DFT results

r2SCAN run on Tl2NiC2O6 (space group R-3) finished: net magnetic moment μ = 0.18 Bohr magnetons per atom
AM05 run on Co5Cu3 (space group P-6m2), +2.4% biaxial strain in the (0001) plane, other dimensions held finished: net magnetic moment μ = 1.06 Bohr magnetons per atom
LDA run on Ta3Cr3C4 (space group P3m1) finished: net magnetic moment μ = 0.15 Bohr magnetons per atom
LDA run on Ru2Co5Ni (space group P4/mmm) finished: net magnetic moment μ = 0.65 Bohr magnetons per atom
r2SCAN run on FeCoMn2 (space group Fm-3m) finished: net magnetic moment μ = 2.38 Bohr magnetons per atom
r2SCAN run on MgFeCr4O8 (space group Imm2) finished: net magnetic moment μ = 0.29 Bohr magnetons per atom
PBEsol run on Mg3Mn (space group Pm-3m) finished: net magnetic moment μ = 0.88 Bohr magnetons per atom
PBEsol run on Sr2Cu3O4Br2 (space group I4/mmm) (remark: doubtful) finished: net magnetic moment μ = 0.08 Bohr magnetons per atom
PBEsol run on PtNiAu2 (space group P2/m) finished: net magnetic moment μ = 0.04 Bohr magnetons per atom
PBEsol run on EuSrVO4 (space group I4mm), +1% uniaxial strain along [100] finished: net magnetic moment μ = 1.11 Bohr magnetons per atom
PBEsol run on TaNb2Co8Ni (space group Pmm2) finished: net magnetic moment μ = 0.29 Bohr magnetons per atom
PBE run on TmAg2B2C (space group I4/mmm) finished: net magnetic moment μ = 0.23 Bohr magnetons per atom
PBE run on LiCdCoF6 (space group P-31c), (0001)-layered antiferromagnetic order finished: net magnetic moment μ = 0.00 Bohr magnetons per atom
PBE run on MnCoNi6 (space group P4/mmm) finished: net magnetic moment μ = 1.12 Bohr magnetons per atom
PBEsol run on Ni3Au (space group R-3m), strained +2.25% in shear between [1-100] and [11-20] finished: net magnetic moment μ = 0.43 Bohr magnetons per atom; vs observed: unstrained Ni0.75Au0.25 (alloy, Fm-3m): saturation moment per atom = 0.32 μB (quenched solid solution, from saturation magnetisation extrapolated to 0 K)
WC run on chromium antimony trisulfide, 2D form finished: net magnetic moment μ = 0.60 Bohr magnetons per atom
WC run on Rh2Cu (space group I4/mcm) finished: net magnetic moment μ = 0.52 Bohr magnetons per atom
r2SCAN run on NiCu (space group Pm-3m) finished: net magnetic moment μ = 0.12 Bohr magnetons per atom
r2SCAN run on Ag2NiGe2O6 (space group Fdd2) finished: net magnetic moment μ = 0.18 Bohr magnetons per atom
PBE run on Pd3Mn (space group Pm-3m), on the lattice of Ni3Mn finished: net magnetic moment μ = 0.97 Bohr magnetons per atom
LDA run on MgEu (space group Pm-3m) finished: net magnetic moment μ = 3.62 Bohr magnetons per atom
PBE run on VNbS4, 2D form, +1% uniaxial strain along the shortest lattice vector finished: net magnetic moment μ = 0.29 Bohr magnetons per atom
PBE run on cubic SrVO3 (space group Pm-3m), (110) in-plane biaxial strain of -1.5%, no out-of-plane cell relaxation (remark: doubtful) finished: net magnetic moment μ = 0.06 Bohr magnetons per atom
PBEsol run on LiCo3O6 (space group C2/m), -2% equibiaxial strain in (001) finished: net magnetic moment μ = 0.20 Bohr magnetons per atom